Simulation summary

harmonic transition-state theory on optB88-vdW//rev-vdW-DF2 gives the reaction CH2CH* → C2H2* + H* on Si-terminated C54-TiSi2(111) (remark: the same calculation in rev-vdW-DF2 missed its lab check on barriers) a decadic logarithm of the forward rate coefficient in s⁻¹ at 200 °C of 6.9, a decadic logarithm of the forward rate coefficient in s⁻¹ at 300 °C of 8.0, a decadic logarithm of the forward rate coefficient in s⁻¹ at 400 °C of 8.7 and a log10 of the backward rate constant in site⁻¹ s⁻¹ at 300 °C and unit coverages of 7.0. harmonic transition-state theory on optB88-vdW//rev-vdW-DF2 gives CHNH$_{2}$(a) → CHNH(a) + H(a) on IrAl(110)-Al/Ir (remark: the same calculation in rev-vdW-DF2 missed its lab check on barriers) a decadic logarithm of the forward rate coefficient in s⁻¹ at 200 °C of 4.3, a decadic logarithm of the forward rate coefficient in s⁻¹ at 300 °C of 5.7, a decadic logarithm of the forward rate coefficient in s⁻¹ at 400 °C of 6.8 and a log10 of the backward rate constant in site⁻¹ s⁻¹ at 300 °C and unit coverages of 3.2. harmonic transition-state theory on RPBE//rev-vdW-DF2 predicts that the reaction Mo(HN(CH3)2)(N(CH3)2)3(NH)* → Mo(N(CH3)2)3(NH)* + HN(CH3)2* on Mo/N-terminated β-Mo2N(001) (remark: the barrier may be too low, as DFT didn't follow the whole path; a much lower path may exist; the saddle is mainly another motion than the bond's breaking) has a decadic logarithm of the forward rate coefficient in s⁻¹ at 200 °C of 5.4, a decadic logarithm of the forward rate coefficient in s⁻¹ at 300 °C of 7.3, a decadic logarithm of the forward rate coefficient in s⁻¹ at 400 °C of 8.5 and a log10 of the backward rate constant in site⁻¹ s⁻¹ at 300 °C and unit coverages of -7.4. harmonic transition-state theory on rev-vdW-DF2 gives the dissociation of adsorbed CH$_{2}$C(C)C(CH)CH$_{2}$ into adsorbed CH$_{2}$C(C)C(C)CH$_{2}$ and H on Ru(10-15) (remark: this method missed its lab check on barriers) a decadic logarithm of the forward rate coefficient in s⁻¹ at 200 °C of 10.1, a decadic logarithm of the forward rate coefficient in s⁻¹ at 300 °C of 10.7, a decadic logarithm of the forward rate coefficient in s⁻¹ at 400 °C of 11.1 and a log10 of the backward rate constant in site⁻¹ s⁻¹ at 300 °C and unit coverages of 5.5. harmonic transition-state theory on optB88-vdW//rev-vdW-DF2 gives the elementary step MoF₅* + SiI₃* → MoF₄* + SiFI₃* on Si-terminated Mo₃Si(110) (remark: the same calculation in rev-vdW-DF2 missed its lab check on barriers) a base-10 logarithm of the per-site forward rate constant in s⁻¹ at 200 °C and unit coverages of -0.3, a base-10 logarithm of the per-site forward rate constant in s⁻¹ at 300 °C and unit coverages of 2.0 and a base-10 logarithm of the per-site forward rate constant in s⁻¹ at 400 °C and unit coverages of 3.6. harmonic transition-state theory on optB88-vdW//rev-vdW-DF2 gives the dissociation of adsorbed CH$_{3}$C(CH)OH into adsorbed CH$_{3}$C(C)OH and H on Cu(111) (remark: the same calculation in rev-vdW-DF2 missed its lab check on barriers) a decadic logarithm of the forward rate coefficient in s⁻¹ at 200 °C of 3.7, a decadic logarithm of the forward rate coefficient in s⁻¹ at 300 °C of 5.3, a decadic logarithm of the forward rate coefficient in s⁻¹ at 400 °C of 6.5 and a log10 of the backward rate constant in site⁻¹ s⁻¹ at 300 °C and unit coverages of 7.3. harmonic transition-state theory on r2SCAN+rVV10//rev-vdW-DF2 gives the dissociation of adsorbed H$_{2}$O into adsorbed OH and H on Ni(111) (remark: the same calculation in rev-vdW-DF2 missed its lab check on barriers) a decadic logarithm of the forward rate coefficient in s⁻¹ at 200 °C of 3.4, a decadic logarithm of the forward rate coefficient in s⁻¹ at 300 °C of 4.9, a decadic logarithm of the forward rate coefficient in s⁻¹ at 400 °C of 6.0, a log10 of the backward rate constant in site⁻¹ s⁻¹ at 300 °C and unit coverages of -0.7 and a log10 of the reactive uptake coefficient per gas-surface collision at T = 300 °C of -5.0. harmonic transition-state theory on RPBE//rev-vdW-DF2 predicts that the reaction cyclo[C(CH2CH3)CHCH(O)CHCHCH]* + O* → cyclo[C(CHCH3)CHCH(O)CHCHCH]* + OH* on Mo(111) has a base-10 logarithm of the per-site forward rate constant in s⁻¹ at 200 °C and unit coverages of 7.3, a base-10 logarithm of the per-site forward rate constant in s⁻¹ at 300 °C and unit coverages of 8.2, a base-10 logarithm of the per-site forward rate constant in s⁻¹ at 400 °C and unit coverages of 8.9 and a log10 of the backward rate constant in site⁻¹ s⁻¹ at 300 °C and unit coverages of 10.1. harmonic transition-state theory on RPBE//rev-vdW-DF2 predicts that CCHCHCCO* → CCHCHC* + CO* on Rh(211) has a decadic logarithm of the forward rate coefficient in s⁻¹ at 200 °C of 6.5, a decadic logarithm of the forward rate coefficient in s⁻¹ at 300 °C of 7.7, a decadic logarithm of the forward rate coefficient in s⁻¹ at 400 °C of 8.5 and a log10 of the backward rate constant in site⁻¹ s⁻¹ at 300 °C and unit coverages of -2.0. harmonic transition-state theory on RPBE//rev-vdW-DF2 predicts that the reaction cyclo[CH(SiH2)CHCHCHCH]* → (Cp)* + SiH2* on Ni/Si-terminated NiSi(111) (remark: further bonds break past the saddle) has a decadic logarithm of the forward rate coefficient in s⁻¹ at 200 °C of 10.1, a decadic logarithm of the forward rate coefficient in s⁻¹ at 300 °C of 10.7, a decadic logarithm of the forward rate coefficient in s⁻¹ at 400 °C of 11.1 and a log10 of the backward rate constant in site⁻¹ s⁻¹ at 300 °C and unit coverages of 5.8. harmonic transition-state theory on rev-vdW-DF2 gives the dissociation of adsorbed CH$_{3}$CH$_{2}$CH$_{3}$ into adsorbed CH$_{3}$CH$_{2}$CH$_{2}$ and H on Ir(211) (remark: this method missed its lab check on barriers) a decadic logarithm of the forward rate coefficient in s⁻¹ at 200 °C of 10.1, a decadic logarithm of the forward rate coefficient in s⁻¹ at 300 °C of 10.5, a decadic logarithm of the forward rate coefficient in s⁻¹ at 400 °C of 10.7, a log10 of the backward rate constant in site⁻¹ s⁻¹ at 300 °C and unit coverages of 3.8 and a log10 of the reactive uptake coefficient per gas-surface collision at T = 300 °C of -0.5. harmonic transition-state theory on optB88-vdW//rev-vdW-DF2 predicts that the reaction SiF* → F* + Si* on Co/Si-terminated CoSi(100) (remark: the same calculation in rev-vdW-DF2 missed its lab check on barriers) has a decadic logarithm of the forward rate coefficient in s⁻¹ at 200 °C of 5.9, a decadic logarithm of the forward rate coefficient in s⁻¹ at 300 °C of 7.1, a decadic logarithm of the forward rate coefficient in s⁻¹ at 400 °C of 8.0 and a log10 of the backward rate constant in site⁻¹ s⁻¹ at 300 °C and unit coverages of 7.4. harmonic transition-state theory on rev-vdW-DF2 predicts that the dissociation of adsorbed WO((CH$_{3}$)$_{3}$CN) into adsorbed WO and adsorbed (CH$_{3}$)$_{3}$CN on W(110) (remark: this method missed its lab check on barriers; an earlier saddle may be higher) has a decadic logarithm of the forward rate coefficient in s⁻¹ at 200 °C of 3.0, a decadic logarithm of the forward rate coefficient in s⁻¹ at 300 °C of 4.6, a decadic logarithm of the forward rate coefficient in s⁻¹ at 400 °C of 5.8 and a log10 of the backward rate constant in site⁻¹ s⁻¹ at 300 °C and unit coverages of 4.8. harmonic transition-state theory on RPBE//rev-vdW-DF2 predicts that SiCl$_{3}$* → SiCl$_{2}$* + Cl* on the Mo/Si-terminated (110) surface of tetragonal MoSi$_{2}$ has a decadic logarithm of the forward rate coefficient in s⁻¹ at 200 °C of 13.0, a decadic logarithm of the forward rate coefficient in s⁻¹ at 300 °C of 13.1, a decadic logarithm of the forward rate coefficient in s⁻¹ at 400 °C of 13.1 and a log10 of the backward rate constant in site⁻¹ s⁻¹ at 300 °C and unit coverages of 10.0. harmonic transition-state theory on optB88-vdW//rev-vdW-DF2 predicts that dissociation of adsorbed SiCl$_{2}$F$_{2}$ into adsorbed SiCl$_{2}$F and an adsorbed F atom on Si-terminated IrSi(011) (axes b < a < c) (remark: the same calculation in rev-vdW-DF2 missed its lab check on barriers; further bonds break past the saddle) has a decadic logarithm of the forward rate coefficient in s⁻¹ at 200 °C of 3.1, a decadic logarithm of the forward rate coefficient in s⁻¹ at 300 °C of 4.6, a decadic logarithm of the forward rate coefficient in s⁻¹ at 400 °C of 5.8, a log10 of the backward rate constant in site⁻¹ s⁻¹ at 300 °C and unit coverages of -6.5 and a log10 of the reactive uptake coefficient per gas-surface collision at T = 300 °C of -7.6. harmonic transition-state theory on optB88-vdW//rev-vdW-DF2 gives HCl_ad → Cl_ad + H_ad on RhSi(011) (MnP-type, Si-terminated, axes b < a < c) (remark: the same calculation in rev-vdW-DF2 missed its lab check on barriers) a decadic logarithm of the forward rate coefficient in s⁻¹ at 200 °C of 11.2, a decadic logarithm of the forward rate coefficient in s⁻¹ at 300 °C of 11.3, a decadic logarithm of the forward rate coefficient in s⁻¹ at 400 °C of 11.4, a log10 of the backward rate constant in site⁻¹ s⁻¹ at 300 °C and unit coverages of 0.6 and a log10 of the reactive uptake coefficient per gas-surface collision at T = 300 °C of -0.2.